beta-MoGe2 (I4/mmm), +3.6% shear strain between [100] and [001]; r2SCAN; DOS within ~0.2 eV of EF 0.167 states/eV per atom; mean carrier speed at the Fermi energy 4.234 10⁵ m/s; energy relative to the unstrained structure 9.809 meV atom⁻¹; shear stress 5.762 GPa